crystal	symmetry	case	functional	remark	result
CdZn<sub>5</sub>S<sub>5</sub>Se	Cm, no. 8	neutral Zn vacancy (VZn) (site 4 of 5), 36-atom supercell, referenced to the pure elements	SevenNet-l3i5 (machine-learned potential)	-	defect formation enthalpy ΔH<sub>f</sub> 3.65 eV
nickel copper selenide Ni<sub>4</sub>CuSe<sub>8</sub>	F-43m, no. 216	(001) surface, 14.8 Å slab	rev-vdW-DF2	-	work function φ 5.40 eV
ZrAuIn intermetallic	P-62m, no. 189	(10-10) surface, 6.2 Å slab	PBEsol	-	work function φ 4.06 eV
CaYRhGa intermetallic	Amm2, no. 38	(010) surface, 4.0 Å slab	HSE06	doubtful	work function φ 2.72 eV
RbLiH<sub>2</sub>Br<sub>3</sub>Cl	P1, no. 1	-	PBEsol	-	polycrystalline transverse sound velocity 1.347 km/s; elastic Debye temperature θ<sub>D</sub> 151.8 K
Sr<sub>3</sub>Ca<sub>5</sub> intermetallic	R-3m, no. 166	(11-20) surface, 4.0 Å slab	r²SCAN	-	average nearest-neighbor distance 3.889 Å; film thickness (nucleus to nucleus) 2.806 Å; closest atom–atom distance 3.703 Å
tantalum platinum germanide Ta<sub>4</sub>Pt<sub>5</sub>Ge<sub>5</sub>	P1, no. 1	Bi-on-Ge substitution (BiGe) (9-fold site), 1 of 10 replaced	vdW-DF3-opt2	doubtful: it includes the strain energy of another functional's geometry	substitution energy 1.92 eV
UHg<sub>2</sub> intermetallic	P6/mmm, no. 191	(10-11) surface, 9.8 Å slab	PBEsol+SOC	-	electronic DOS in a window of about ±0.2 eV centered on the Fermi energy 2.153 states/eV per atom; maximum local spin moment 1.190 μB; largest single-atom μ<sub>orb</sub> (magnitude) 1.061 μB
Ba2PtSi	Amm2	(010) surface, 10.1 Å film	SG4	doubtful: it includes the strain energy of another functional's geometry	E<sub>surf</sub> 0.65 J m-2
iron carbide Fe<sub>2</sub>C	-	thin (010)-oriented layer, ~10 Å thick, outermost Fe replaced by Cr	r²SCAN	doubtful	work function φ 4.17 eV
SrCa<sub>3</sub>Pt<sub>2</sub>Pd intermetallic	R3m, no. 160	-	PET-OMat-S (machine-learned potential)	-	G<sub>VRH</sub> 20.05 GPa; modulus of elasticity (Hill average) 52.77 GPa; highest phonon frequency at q = 0 for the cell used in the calculation 203.8 cm-1; Ca<sub>4</sub>Pt<sub>2</sub>Pd–Sr<sub>4</sub>Pt<sub>2</sub>Pd mixing energy (R-3m endmembers as reference) 2.381 meV atom⁻¹; VRH Poisson's ratio 0.316; longitudinal sound speed in the polycrystalline material 3.378 km/s
Hf5Si3	P-31m	Pd substituting for Hf (15-fold site), 1 in 30	r²SCAN	-	cell length a 7.838 Å; c-axis lattice parameter 5.506 Å; average distance from the dopant site to its 15 nearest neighbors 3.170 Å; volumetric strain based on volume per atom -0.469 %
copper platinum fluoride CuPtF<sub>6</sub>	R-3, no. 148	(10-10) surface, 7.2 Å slab	PBEsol	-	E<sub>surf</sub> 0.84 J m-2
Ta<sub>2</sub>Ru intermetallic	P4/mmm, no. 123	(110) surface, 4.5 Å slab	LDA	doubtful	electronic DOS in a window of about ±0.2 eV centered on the Fermi energy 1.039 states/eV per atom
MgFeBi2O6	R3	Sb substituting for Bi (site 2 of 2), 1 in 8	LDA+U	-	electronic DOS in a window of about ±0.4 eV centered on the Fermi energy 0.170 states/eV per atom; spin polarization near E<sub>F</sub> 63.69 %; M<sub>tot</sub> per cell 18 μB; maximum local spin moment 4.070 μB
WMoPd<sub>4</sub> intermetallic	P4/mmm, no. 123	Ta-on-W substitution (TaW), 1 of 9 replaced	HSE06	-	electronic DOS in a window of about ±0.4 eV centered on the Fermi energy 0.582 states/eV per atom
Ta2AlC MAX phase	P63/mmc	In substituting for Ta, 1 in 16	HSE06	-	substitution energy 3.90 eV
Sr<sub>2</sub>Cu<sub>4</sub>GeP<sub>3</sub>	P-4m2, no. 115	neutral P vacancy (VP) (5-fold site), 40-atom supercell	r²SCAN	-	electronic DOS in a window of about ±0.4 eV centered on the Fermi energy 0.272 states/eV per atom
Ta<sub>5</sub>B<sub>2</sub>P	Fmmm, no. 69	neutral Ta vacancy (VTa) (4-fold site), 32-atom supercell	PBEsol	-	electronic DOS in a window of about ±0.4 eV centered on the Fermi energy 0.322 states/eV per atom
tantalum arsenide TaAs<sub>2</sub>	I4/mmm, no. 139	-	r²SCAN	-	mean atomic volume 16.6 Å^3/atom
iridium nickel boride IrNi<sub>3</sub>B<sub>2</sub>	C2/m, no. 12	(110) surface, 10.1 Å slab	PBEsol	-	electronic DOS in a window of about ±0.2 eV centered on the Fermi energy 0.602 states/eV per atom
Ti<sub>3</sub>Co<sub>2</sub>Ga<sub>3</sub> intermetallic	P-62m, no. 189	-	PBEsol	-	mean atomic volume 13.9 Å^3/atom
GaAl<sub>2</sub>N<sub>2</sub>P	P3m1, no. 156	-	r²SCAN	-	ΔH<sub>f</sub> -0.70 eV per atom
YPdSn intermetallic	P31m, no. 157	neutral Sn vacancy (VSn), 27-atom supercell	HSE06	-	electronic DOS in a window of about ±0.4 eV centered on the Fermi energy 0.385 states/eV per atom
Pt<sub>3</sub>Cu<sub>2</sub>In intermetallic	Cmmm, no. 65	(010) surface, 18.1 Å slab	PBEsol	-	E<sub>surf</sub> 1.60 J m-2
1T-NbTe<sub>2</sub>	P-3m1, no. 164	Sn-on-Te substitution (SnTe), doped with 25% tin	PBEsol+DMFT	-	maximum dynamically screened moment of a d shell in the paramagnetic state 0.137 μB; max. d-shell μ<sub>inst</sub> 1.772 μB
cesium cadmium hydride Cs<sub>3</sub>CdH<sub>5</sub>	I4/mcm, no. 140	neutral H vacancy (VH) (6-fold site), 36-atom supercell, referenced to the pure elements	HSE06	-	defect formation enthalpy ΔH<sub>f</sub> 0.92 eV
magnesium copper nickel germanide Mg<sub>2</sub>CuNiGe<sub>2</sub>	-	thin (010)-oriented layer, t<sub>film</sub> ≈ 12 Å, surface ∥ parent {001}_tet, In replacing the outermost Mg	HSEsol	-	work function φ 4.44 eV
Zn4S3Te	Amm2	As substituting for Te, 1 in 4	HSE06	doubtful: a missing or small moment may come from starting with too little spin, or none	calculated occupied-unoccupied gap 0.000 eV
ZnCoTe<sub>2</sub>O<sub>6</sub>	P2<sub>1</sub>/c, no. 14	-	r²SCAN	-	ΔH<sub>f</sub> -1.17 eV per atom
Na3BaCa2Sb2Bi	Amm2	-	SCAN	doubtful: it includes the strain energy of another functional's geometry	Na<sub>3</sub>Ba<sub>3</sub>Sb<sub>2</sub>Bi–Na<sub>3</sub>Ca<sub>3</sub>Sb<sub>2</sub>Bi mixing energy (P-62m endmembers as reference) 6.794 meV atom⁻¹
Ta3Mo	P21/m	(010) surface, 9.2 Å film	BEEF-vdW	-	electronic DOS in a window of about ±0.2 eV centered on the Fermi energy 0.942 states/eV per atom